DFT results

Sr6In2O (Fm-3m) was studied in PBEsol (remark: without LO-TO splitting), where its maximum zone-center phonon frequency (no LO-TO splitting) equals 257 cm-1. Within vdW-DF2, PdNiSn (P4/nmm) (remark: without LO-TO splitting) is found to have a maximum zone-center phonon frequency (no LO-TO splitting) of 192 cm-1. Within MACE-MPA-0 (machine-learned potential), BaLaFeTaO6 (I-4) (remark: without LO-TO splitting) is found to have a maximum zone-center phonon frequency (no LO-TO splitting) of 727 cm-1. Within PBEsol, RuPt4NiGe4 (Amm2) (remark: without LO-TO splitting) is found to have a maximum zone-center phonon frequency (no LO-TO splitting) of 265 cm-1. IrRh7 (Fm-3m) was studied in HSE12 (remark: without LO-TO splitting), where its maximum zone-center phonon frequency (no LO-TO splitting) equals 248 cm-1. Within PET-OMat-S (machine-learned potential), AgLiAl2Te4 (I-4) (remark: without LO-TO splitting) is found to have a maximum zone-center phonon frequency (no LO-TO splitting) of 319 cm-1. Within PET-OMat-S (machine-learned potential), La4Ag2MgGa (R-3m) (remark: without LO-TO splitting) is found to have a maximum zone-center phonon frequency (no LO-TO splitting) of 188 cm-1. Within N12, Nb6GaBi (Pm-3) (remark: without LO-TO splitting) is found to have a maximum zone-center phonon frequency (no LO-TO splitting) of 203 cm-1. ScCuTe2 (R-3m) was studied in HISS (remark: without LO-TO splitting), where its maximum zone-center phonon frequency (no LO-TO splitting) equals 246 cm-1. Fr2AgCl6 (Fm-3m) was studied in PET-MAD-S 1.6 (machine-learned potential) (remark: without LO-TO splitting), where its maximum zone-center phonon frequency (no LO-TO splitting) equals 260 cm-1. Within PBEsol, NiAu2 (C2/m) (remark: without LO-TO splitting) is found to have a maximum zone-center phonon frequency (no LO-TO splitting) of 231 cm-1. Within PBEsol, YAgAl (P-6m2) (remark: without LO-TO splitting) is found to have a maximum zone-center phonon frequency (no LO-TO splitting) of 277 cm-1. Within PET-OMat-S (machine-learned potential), W2RuCu (P4/mmm) (remark: without LO-TO splitting) is found to have a maximum zone-center phonon frequency (no LO-TO splitting) of 213 cm-1. Within PBEsol, a sheet of TaS2 (remark: without LO-TO splitting) is found to have a maximum zone-center phonon frequency (no LO-TO splitting) of 375 cm-1. Mn2Ga3 (P-3m1) was studied in PBEsol (remark: without LO-TO splitting), where its maximum zone-center phonon frequency (no LO-TO splitting) equals 310 cm-1. Within rigid-ion Morse (force field), ordered Ba0.5Ca0.5TiO3 (Pmm2) (remark: doubtful; without LO-TO splitting) is found to have a maximum zone-center phonon frequency (no LO-TO splitting) of 748 cm-1.